isolated slab with 4 metal-atom layers built from bulk ferroelectric Pca21 HfO2 in the (101) orientation, [001] polar axis, 1×2 in-plane supercell, 1 extra O²⁻ on the positive surface and 1 missing from the negative surface per 73 Å² by r2SCAN+rVV10 (remark: not checked against measurements; it may have no barrier to the lower form; only metastable) → excess energy over the most stable geometry identified for the same slab 80 meV per cation
diffusion of the pair of substitutional P and a vacancy on Rh sites along the Σ3 (112)[1-10] symmetric tilt grain boundary in CsCl-type RhAl by r2SCAN meta-GGA (remark: not checked against measurements) → defect segregation energy with respect to bulk RhAl (negative = bound) -1.85 eV
orthorhombic ZrSi2 (Cmcm), solute Al atoms, chemical-potential range limited by precipitation of the pure elements or by vacancies forming spontaneously, without other compounds as competing phases by r2SCAN meta-GGA (remark: not checked against measurements) → activation energy for interstitial diffusion at equilibrium under Zr-rich conditions, referenced to the most stable site 4.82 eV, activation energy for interstitial diffusion at equilibrium under Si-rich conditions, referenced to the most stable site 4.03 eV
reaction Rh(cod)(Cp)* → Rh(cyclo[CCHCHCHCH])(cod)* + H* on Rh(211) precovered with 7.9 O per nm², 1.78 nm² cell, cod: 1,5-cyclooctadiene by r2SCAN+rVV10//rev-vdW-DF2 (remark: the same calculation in rev-vdW-DF2 missed its lab check on clean surfaces' barriers; the surface itself rearranges; the layer rearranges into a higher form than its reference, and a lower one may exist; the slab's lower magnetic state isn't used) → ETS relative to the gas-phase reactant -0.63 eV, transition-state destabilisation relative to the clean surface, both energies referenced to the gas (positive = less stable) 2.75 eV
monolayer MoS2 capped with amorphous Al2O3, Al atom (bonded to 4 O at 1.81 to 1.85 Å and 1 F at 2.04 Å; bonded to the added F; 3.0 Å into the amorphous Al2O3 from the interface) at an O dangling bond (backed by two Al) with F in place of the O (charge 0; 2.0 Å into the amorphous Al2O3 from the interface) in a stack by HSE06 ΔSCF on HSE06+D3(BJ) geometries (remark: atoms' shifts narrowly missed their lab check; one small model of the interface; the frozen core made Al's shifts 12% off in test molecules) → Al 2p BE shift vs. the same atom without the defect 0.28 eV
clean W(110) surface after addition of 3.5 F/nm², recoil ejection of WF from the surface, kick along the outward normal to the group WF as a whole with ligands that it shared with its neighbours, which has 10 W-W and 1 F-W bonds to the surface and whose W lies 1.57 Å below the highest atom, 0.85 nm² cell at 0 K by r2SCAN molecular dynamics (remark: this method missed its lab check on differences between elements' cohesive energies; the threshold for a recoil of one of its atoms alone could be quite different) → Eth for recoil ejection 11.4 eV, minimum recoil energy for ejection over the removal energy at frozen geometry 1.08
amorphous In-Ga-Zn oxide (In:Ga:Zn = 1:1:4), In atom (neighbours O at 2.15, 2.19, 2.19, 2.24 and 2.38 Å; H at 1.85 Å; nearest metal Ga at 3.10 Å; 1.85 Å from the defect) at an O vacancy holding one H (charge -1; as H on metal; the missing O was bonded to 1 In and 2 Zn; nearest metals Zn at 1.6 Å, Zn at 1.8 Å, In at 1.8 Å, Zn at 2.8 Å and In at 2.9 Å) by HSE06 on r2SCAN geometries (remark: such values missed their lab check, which had only other elements; a learned potential made the glass; metals trap two of the electrons, and in HSE06 such forms are almost never as stable as charge +1; the sign means little, as η is near 1) → indium-115 quadrupolar coupling C_Q 262 MHz, quadrupolar asymmetry parameter ηQ 0.94
amorphous SiO2 with a free OH coverage of 1.4 per nm², ligand transfer O* + PF5 → O-PF4* + F*, which hands F to a top Si atom (originally bonded to 4 O), 1.45 nm^2 surface supercell by r2SCAN+rVV10 (remark: one patch of a glass that a learned potential made; the site is in a strained three-membered ring; the surface is metastable, as it has a lower form) → fluorine-silicon distance in the transition-state geometry, for the bond that forms 1.89 Å, phosphorus-oxygen distance in the transition-state geometry, for the bond that forms 1.72 Å, r(P-F) at the TS, bond broken 1.79 Å, lower bound on the magnitude of the transition-state imaginary frequency 127 1/cm
I-covered InP(110) at a coverage of 5.4 I atoms/nm², starting from the clean surface, 1.47 nm^2 surface supercell by HSE06//r2SCAN+rVV10 (remark: a rebuilt layer, which a real surface needn't reach; r2SCAN+rVV10 missed its lab check on level shifts) → VBM of the upper half of the slab vs. vacuum -6.56 eV, lowest unoccupied eigenvalue of the upper half of the slab, aligned to the vacuum level -4.77 eV
amorphous In-Ga-Zn oxide (In:Ga:Zn = 1:2:1), Zn atom (bonded to 5 O; to 4 O without the defect; 3.47 Å from the defect) at an O vacancy holding one H (charge +1; as H on metal; the missing O was bonded to 2 Ga and 1 Zn; nearest metals Ga at 1.6 Å, Zn at 2.6 Å, Ga at 2.7 Å, Ga at 2.9 Å and Ga at 3.1 Å) by LAK on r2SCAN geometries (remark: such values missed their lab check; a learned potential made the glass) → nuclear quadrupole coupling constant C_Q of ⁶⁷Zn -40.0 MHz
the gas-phase dissociative electron attachment e⁻ + TiCl3(Me-amd) → TiCl3⁻ + Me-amd, Me-amd: N,N'-dimethylacetamidinato by B2GP-PLYP-D3(BJ)//ωB97X-D3(BJ) (remark: not checked against measurements) → Eth (thermochemical, 0 K) 1.93 eV
isolated system of one neutral lutetium atom and one neutral lead atom, stationary Pb atom bombarded by Lu at the stated lab energy, classical treatment, repulsive wall only, lowest state found by scalar-relativistic r2SCAN (remark: not checked against measurements) → nuclear stopping cross section at 184 eV 540 eV Å², nuclear stopping cross section at 553 eV 1050 eV Å², nuclear stopping cross section at 1844 eV 2050 eV Å², nuclear stopping cross section at 5533 eV 3610 eV Å²
the aqueous cleavage of the Ge-Si bond of GeH(OH)2-SiH3 (a cluster model of SiGe) by water (helped by NH3), 3 further explicit waters, etchant at 1 mol/L, associative path by B3LYP-D4/C-PCM (remark: this method missed its lab check; ωB97M-V's barriers for Ge and SiGe are far above those from measured etch rates) → increase in Gibbs energy at 25 °C across the pair of points setting the barrier in ωB97M-V 132.5 kJ/mol
extra O atom at an interstitial site near the amorphous SiO2/amorphous InGaZnO4 interface, distance to interface 1 = 1.8 Å, in a-SiO2, CN(Si) = 2 at q = +2, CN(Si) = 2 at q = -2 by HSE06 hybrid DFT (remark: one site in one model; a metastable level; includes a wider rearrangement of the stack; the defect moves or rebonds away from this site; not converged with the cell's size; this method missed its lab check; includes rebonding) → ΔQ = (Σ mi ΔR_i²)^½ between charge states +1 and 0 33.4 amu^½ Å
uncovered (0001) face of ruthenium, band of the antisymmetric Ru-C stretch of CH2 bonded to three Ru (the lower in wavenumber of 2 such; one mode per cell) at the reacting site after the step Me* → CH2* + H* (earlier: Me is adsorbed alone), supercell cross-section 1.0 nm² by r2SCAN+rVV10 (remark: the product may have lower forms) → bond length averaged over the stretching bonds 2.138 Å, Cartesian interatomic force constant along the bond 6.4 eV/Å²
gaseous FeCpMe(CO)2, name: dicarbonyl(cyclopentadienyl)(methyl)iron by B2GP-PLYP-D3(BJ)//ωB97X-D3(BJ) (remark: not checked against measurements; the double hybrid and the other functionals disagree; spin-contaminated) → EA_ad -0.44 eV
Si0.5Ge0.5(001)(2×1) with chemisorbed H on all spectator sites, band of the Si-Ge stretch of GeH3 bonded to Si (mixed with the motion of the slab's own bonds; 2 modes per cell) at the reacting site after the step Ge2H6(g) → GeH3* + GeH3* (at the two atoms of one dimer (bare Si and bare Si)), supercell cross-section 2.5 nm² by r2SCAN+rVV10 (remark: the product may have lower forms) → bond length averaged over the stretching bonds 2.373 Å, Cartesian interatomic force constant along the bond 8.6 eV/Å², proportion of the band due to the named motion 56 %
theta-TaN(0001) terminated by Ta, ordered monolayer of the amine C12H27N (R-NH2 → RNH2*, R = dodecyl), areal density 4.48 nm⁻², 1-molecule supercell by rev-vdW-DF2 (remark: not checked against measurements; the uncoated surface has a lower, rebuilt form) → reaction energy per molecule relative to the uncoated surface and gas-phase molecules (negative = favorable) -2.06 eV, areal reaction energy ΔE/A (uncoated surface and gas as reference, ΔE < 0 favorable) -9.2 eV/nm²
hexagonal ZnO (P63mc), hexagonal wurtzite, tensile loading parallel to [10-11], cell otherwise free to deform by DFT (PBEsol) (remark: the same calculation in r2SCAN missed its lab check) → ideal tensile strength (ITS, first local maximum in true stress) 21.7 GPa
WSe2, tungsten recoil atom, 2H, PKA with 6 Se neighbours, 150 atoms, T = 0 K, r2SCAN+rVV10 lattice, direction [-1 0.5 0.5 0.29], 24° from the closest bond vector, passing 1.0 Å from the Se atom 2.3 Å ahead, one run with E_PKA = 35.7 eV by r2SCAN molecular dynamics → recoil atom kinetic energy after 8.6 fs 32.24 eV, recoil atom kinetic energy after 12.52 fs 28.03 eV, recoil atom kinetic energy after 19.11 fs 19.20 eV, recoil atom kinetic energy after 28.5 fs 12.57 eV, recoil atom kinetic energy after 41.65 fs 9.46 eV, recoil atom kinetic energy after 63.11 fs 6.14 eV
diffusion of aluminum along the Σ3 (112)[1-10] symmetrical tilt grain boundary in face-centered cubic copper by RPBE (remark: the same calculation in r2SCAN missed its lab check) → segregation energy relative to the most stable site in bulk Cu (negative = favourable) -0.05 eV
ordered Hf0.5Zr0.5O2 (Pc), Y–La complex (Y_Zr–La_Hf), polar orthorhombic phase, Hf and Zr in alternate (001) planes, charge 0, atom: Y with 7 O at 2.19 to 2.35 Å, part of the defect by r2SCAN ΔSCF (remark: such values missed their lab check, which had only other elements) → Y 3d XPS chemical shift vs. Y on the Hf site (q = -1) 0.27 eV, initial-state contribution to the Y 3d core-level shift relative to substitutional Y on the Hf site in charge state -1 0.26 eV, final-state component of the Y 3d CLS (vs. Y_Hf with q = -1) 0.01 eV
amorphous In-Ga oxide (In:Ga = 1:2), H atom (neighbours In at 1.79 Å (which has 4 O), In at 2.27 Å (5 O); nearest O at 2.29 and 2.72 Å) at an O vacancy holding one H (charge 0; as H on metal; the missing O was bonded to 4 In; nearest metals In at 2.0 Å, In at 2.3 Å, In at 2.4 Å, Ga at 3.4 Å and Ga at 3.6 Å) by LAK on r2SCAN geometries (remark: not checked against measurements; a learned potential made the glass; it may ionize in a larger cell; this form is never the stable one in HSE06) → ¹H isotropic hyperfine coupling constant 24.8 MHz, weakest principal hyperfine coupling to the hydrogen-1 nucleus 24.2 MHz, principal hyperfine parameter Aii of ¹H (second largest in magnitude) 24.4 MHz, principal value of A(¹H) with the largest magnitude 25.7 MHz
GaN, Zn–Cd complex (Zn_Ga–Cd_Ga), spin-1/2 center with charge -1 and roughly C1 symmetry by r2SCAN on HSE06 geometries → total spin-up minus spin-down population of the Cd atoms 0.04 electrons, total spin-up minus spin-down population of the Ga atoms -0.01 electrons, total spin-up minus spin-down population of the N atoms 0.94 electrons, total spin-up minus spin-down population of the Zn atoms 0.03 electrons